Calculated properties

r2SCAN+rVV10 run on Rb2TeI6 (rubidium hexaiodotellurate) (space group #225) finished: bulk modulus = 15 GPa
HSE06 run on GeTcO4 (space group #65) finished: calculated minimum direct band gap = 2.67 eV